Simulation summary

formula & space group & case & method & remark & result \\
\hline
CuNi & Pm3̄m & - & PBEsol & - & mean Fermi speed 2.101 10⁵ m/s; largest on-site spin moment 0.166 μ_B; total-energy difference E − E_P4/mmm 39.89 meV per atom \\
AgCuAl & P3m1 & +6.75% shear strain between [1-100] and [11-20] & LDA & - & mean Fermi speed 9.209 10⁵ m/s \\
CuAu-type BiLi & - & - & PBE & - & mean Fermi speed 13.69 10⁵ m/s \\
L12 PdCu3 & Pm-3m & - & WC & doubtful & mean Fermi speed 6.911 10⁵ m/s \\
MoTiN₂ & P3̄m1 & at the lattice parameters of ZrMoN₂ & rev-vdW-DF2 & - & mean Fermi speed 3.208 10⁵ m/s \\
Sn₃Au & I4/mmm & - & PBEsol & doubtful & mean Fermi speed 10.13 10⁵ m/s \\
alpha-NiS & P6₃/mmc & - & r2SCAN & doubtful & mean Fermi speed 3.682 10⁵ m/s \\
MoNi & P6̄m2 & - & PBEsol & - & mean Fermi speed 4.489 10⁵ m/s \\
FeCoMnNi & Pmmm & on the lattice of FeCoPtNi & PBE & doubtful & mean Fermi speed 2.320 10⁵ m/s \\
InCuAg & R3m & - & LDA & - & mean Fermi speed 10.77 10⁵ m/s \\
CdAu & P6̄m2 & - & TPSS & doubtful & mean Fermi speed 11.75 10⁵ m/s \\
Se & Pmma & +1.2% biaxial strain in the (100) plane & r2SCAN+D4 & doubtful & mean Fermi speed 12.03 10⁵ m/s \\